Calculated properties

Q: What does LAK on r2SCAN geometries give for an O atom (bonded to 2 Ga and 1 Zn at 1.86 to 2.00 Å) in low-density amorphous InGaZnO4 (5.24 g/cm³) (defect-free, quenched sample 2) (remark: such values missed their lab check; a learned potential made the glass)?
A: The NQCC C_Q for ¹⁷O is -2.13 MHz.